We ran DFT-r2SCAN on MgCu2Zn9 in P6/mmm and found that its formation energy from the elements is 0.0 eV/atom.
When LiGd2OsO6 in P21/c is calculated with DFT-r2SCAN, the density-of-states mass of conduction electrons is 10 m_e, the 300 K effective density of conduction-band states NC is 8.2e+20 per cm³, the gap to the next-higher conduction band in the same spin channel is 0.00 eV, the mh* is 10 m_e, the effective hole mass for density of states calculations is 11 m_e and the effective density of states in the valence band at 300 K is 9.5e+20 per cm³.
We ran DFT-r2SCAN on LaPdSbH in #156 and found that its unscreened Drude plasma energy is 3.91 eV, its smallest eigenvalue of the unscreened plasma frequency tensor is 3.06 eV, its ħω of the lowest plasmon is 13.21 eV, its solar absorptance αs (opaque) is 54 %, its T_vis of a 10 nm film is 43 % and its width of the photon-energy range with hyperbolic dispersion is 0.00 eV.
We ran DFT-r2SCAN on BiRuO4 in Cmcm and found that its density-of-states mass of conduction electrons is 7.8 m_e, its 300 K effective density of conduction-band states NC is 5.5e+20 per cm³, its gap to the next-higher conduction band in the same spin channel is 0.00 eV, its mh* is 3.0 m_e, its effective hole mass for density of states calculations is 8.3 m_e and its effective density of states in the valence band at 300 K is 6e+20 per cm³.
When La₂FeIr₂ in #71 is calculated with DFT-r2SCAN, the worst-axis ρ0λ is 23.1 ×10⁻¹⁶ Ω m².
We ran r2SCAN+rVV10 on GdScSb in #129 and found that its ωp is 2.37 eV, its root-mean-square Fermi velocity is 3.29 ×10⁵ m/s, its ρ·λ is 30.4 ×10⁻¹⁶ Ω m², its min. plasma freq. is 0.63 eV, its max. plasma freq. is 2.86 eV and its electrical resistivity times electron mean free path (ρ·λ) for transport along the best axis is 20.9 ×10⁻¹⁶ Ω m².
We ran DFT-r2SCAN on VNiIr6 in Fmmm and found that its volume per atom is 14 Å³ per atom.
We ran r2SCAN + spin-orbit coupling on RbGaBiH in P3m1 and found that its SOC-corrected r2SCAN band gap is 0.00 eV.